{"compound": "tetragonal SrPtGa3", "space_group": "I4mm", "method": "AM05", "electronic DOS in a window of about ±0.2 eV centered on the Fermi energy [states/eV per atom]": 0.412}
{"compound": "hexagonal ordered ReSe1.5Te0.5", "space_group": "P-6m2", "method": "MS2", "remark": "doubtful: it includes the strain energy of another functional's geometry", "heat of formation [eV atom⁻¹]": 0.01}
{"compound": "monoclinic Ba2Co3IrCu2", "space_group": "Pm", "method": "r²SCAN", "mean atomic volume [Å³/atom]": 21.0}
{"compound": "tetragonal Ag2O (silver(I) oxide)", "space_group": "P42/mnm", "method": "MACE-MPA-0 (machine-learned potential)", "heat of formation [eV atom⁻¹]": -0.04, "measured": "Ag2O (Pn-3m): formation enthalpy -31.05 kJ/mol (298.15 K)"}
{"compound": "tetragonal KNa2VO4", "space_group": "I-42m", "system": "at 2.5 GPa", "method": "r²SCAN", "theoretical lowest direct bandgap [eV]": 4.336}
{"compound": "CaCdBr2", "space_group": "R-3m", "method": "GGA-PBEsol", "remark": "doubtful: two programs disagree under PBEsol", "mean atomic volume [Å³/atom]": 35.3}
{"compound": "BeCd2S3", "space_group": "P-3m1", "method": "r²SCAN+D3(BJ)-ATM", "remark": "without LO-TO splitting", "highest-frequency Γ mode without LO–TO splitting [cm-1]": 398}
{"compound": "tetragonal In3Ga2Al2As7", "space_group": "I-4m2", "method": "TPSS", "theoretical bandgap energy [eV]": 0.46}
{"compound": "cubic Ir2CuAl", "space_group": "Fm-3m", "method": "GGA-PBEsol", "transverse wave speed c_T in a polycrystalline solid [km s⁻¹]": 2.692, "Debye temperature derived from elastic moduli [K]": 380.8}
{"compound": "monoclinic NaTlFe2S4", "space_group": "C2", "method": "PBEsol+SOC", "largest on-site spin moment [μB]": 2.288, "maximum on-site orbital magnetic moment (absolute value) [μB]": 0.032}
{"compound": "Sc3In3AlN7", "space_group": "R3m", "method": "GGA-PBEsol", "average electron effective mass [mₑ]": 0.43}
{"compound": "ZnHfO3", "space_group": "R-3", "method": "GGA-PBEsol", "remark": "doubtful: two programs disagree under PBEsol", "heat of formation [eV atom⁻¹]": -2.61}
{"compound": "hexagonal ZrTiGe", "space_group": "P-62m", "method": "PET-OMat-S (machine-learned potential)", "remark": "without LO-TO splitting", "highest-frequency Γ mode without LO–TO splitting [cm-1]": 308}
{"compound": "orthorhombic LaY2Cd", "space_group": "Pmm2", "method": "GGA-PBEsol", "bulk modulus B [GPa]": 43}
{"compound": "tetragonal CaRu2GeAs", "space_group": "I4mm", "method": "rVV10", "mean atomic volume [Å³/atom]": 18.9}
{"compound": "W3Te2S4", "space_group": "P1", "method": "HSE", "remark": "doubtful: it includes the strain energy of another functional's geometry", "energy relative to the composition-weighted average of WS2 and WTe2 in their R3m forms [meV/atom]": 9.434}
{"compound": "cubic HgAl2", "space_group": "Fm-3m", "system": "on the lattice of AuAl2", "method": "vdW-DF", "remark": "without LO-TO splitting", "highest-frequency Γ mode without LO–TO splitting [cm-1]": 263}
{"compound": "monoclinic ordered Sc0.5In0.5YN2", "space_group": "C2/m", "method": "HSE", "bulk modulus B [GPa]": 184}
{"compound": "trigonal Ag2In3", "space_group": "P-3m1", "method": "MACE-MPA-0 (machine-learned potential)", "lowest ω_opt(Γ) (< 0 if imaginary) [cm-1]": 47.70}
{"compound": "Na4PdPtSe4", "space_group": "Cm", "method": "GGA-PBEsol", "aggregate compressional wave velocity V_P [km s⁻¹]": 3.169, "transverse wave speed c_T in a polycrystalline solid [km s⁻¹]": 1.609, "Debye temperature derived from elastic moduli [K]": 190.9}
{"compound": "ilmenite-type MgGeO3", "space_group": "R-3", "system": "-2% uniaxial strain along [0001]", "method": "r²SCAN+D3(BJ)", "lowest ω_opt(Γ) (< 0 if imaginary) [cm-1]": 211.2, "mean high-frequency relative permittivity": 3.378, "orientationally averaged refractive index in the long-wavelength limit": 1.838, "birefringence Δn (n_e − n_o)": -0.091, "measured": "unstrained MgGeO3 (phase not stated): refractive index 1.759 (at 589 nm, greatest principal value)"}
{"compound": "Mg2SnZnO4", "space_group": "Pmm2", "method": "SG4", "orientationally averaged effective hole mass (harmonic average) [mₑ]": 0.843}
{"compound": "monoclinic Bi2Te2O7", "space_group": "C2/m", "method": "GGA-PBEsol", "remark": "without LO-TO splitting", "highest-frequency Γ mode without LO–TO splitting [cm-1]": 673}
{"compound": "monoclinic ordered Al0.5Ga0.5S", "space_group": "Cm", "method": "PET-OMat-S+D3(BJ) (machine-learned potential)", "lowest ω_opt(Γ) (< 0 if imaginary) [cm-1]": 65.82}